Calculated properties

O1 Ti6 (No. 163) / isotropic Eliashberg theory in r2SCAN / superconducting temperature by isotropic Eliashberg theory in r2SCAN, with any correction for spin-orbit coupling: 0.9 K
Cu2 Hg1 Sn1 Te4 (No. 121) / r²SCAN / formation energy: -0.19 eV/atom
Tl3S2 (P21), (001) surface / r2SCAN+rVV10 / surface energy: 0.20 J/m2
K12 Rb2 Se7 (No. 174) / r²SCAN / volume: 35.6 Å³/atom
La4 N2 O1 (No. 166) / GGA-PBEsol / bulk modulus: 67 GPa
Cu5 La4 Sb8 (No. 99) / r²SCAN / ratio of the second-greatest to the greatest of the three principal plasma energies: 1 / share of sunlight that a flat surface absorbs: 47 % / transmittance of daylight through a film 10 nm thick: 23 % / plasmonic quality −ε1/ε2 at 633 nm: 0.00 / reflectance at 633 nm: 50 % / contrast of the reflectance between polarisations at 633 nm: 0 points
Ba3AlP3 (Cmce), (100) surface / r2SCAN+rVV10 / surface energy: 0.52 J/m2
Ba1 Li4 Pd2 (111) (No. 136) / r²SCAN / work function: 2.50 eV
wolframite NiWO4, gap: HSE06, wavelength: 193, period: 100, width: 30, height: 150 / an index that was given by hand (remark: with an index that was given by hand) / wire-grid extinction ratio at 193 nm: 37.2 dB / wire-grid transmittance at 193 nm: 23 % / film's refractive index n at 193 nm: 2.56 / film's extinction coefficient k at 193 nm: 1.24
LiNbO3-type MgTiO3 (No. 161) / HSE / magnetic moment: 0.00 μB/atom
Ca3 Pb1 Se4 (No. 166) / r²SCAN / shear modulus: 33 GPa / Young's modulus: 83 GPa
calcite LuBO3 / HSE / calculated band gap: 7.00 eV
BeZnSi2As4 (I-4), temperature: 300, grain: 20 / GGA-PBEsol / lattice thermal conductivity along c at 300 K by the Boltzmann equation in PBEsol: 31.91 W/(m K)
chalcopyrite CdGeP2 (No. 122) / r2SCAN+rVV10 / lattice thermal conductivity in its best direction at 300 K by the Boltzmann equation in r2SCAN: 14.24 W/(m K)
In2 La1 Ni2 (No. 129) / r²SCAN / magnetic moment: 0.00 μB/atom
La4 Sb1 Sn2 (No. 122) / r²SCAN / bulk modulus: 51 GPa